Computed values

Formula, Space group, Case, Method, Average volume per atom [Å³/atom]
Ag₇In₃, P3m1, under uniaxial strain of +1.6% in the [0001] direction, PET-MAD-S 1.6 (machine-learned potential), 19.7